* YCo₃Si₂ (P6/mmm, No. 191): DFT-r2SCAN total magnetic moment per atom 0.00 μB per atom
* Cs3NiO2(O2)2 (C2/m): r²SCAN+U largest atom-resolved magnetic moment 0.78 Bohr magnetons, magnetization 0.00 T, E(lowest non-FM order) − E(FM) -4 meV per magnetic atom
* BeCO₃ (P3₁21, No. 152): DD-RSH-CAM calculated energy by which the lowest direct gap exceeds the band gap with the DD-RSH-CAM functional 0.20 eV
* AgAl2Te3Br (Cm): r²SCAN+rVV10 atomic volume 32.0 Å3/atom